Simulation summary

compound & symmetry & method & states at the Fermi level [per eV per atom] \\
\hline
La$_4$Ni$_6$Al$_{23}$ & #12 & r²SCAN & 0.26 \\
Hf$_2$Ru$_3$Ir$_3$ & #47 & r²SCAN & 1.07 \\
FePd$_5$Cu$_6$ & #71 & r²SCAN & 0.50 \\
TaRh$_2$Cu & #225 & r²SCAN & 0.23 \\
Ca8Au2Al & C2/m & r²SCAN & 0.58 \\
V$_2$FeB$_2$ & #127 & r²SCAN & 0.40 \\
BaPdCu & P-6m2 & r²SCAN & 0.36 \\
beta-HfNi$_3$ & - & r²SCAN & 0.24 \\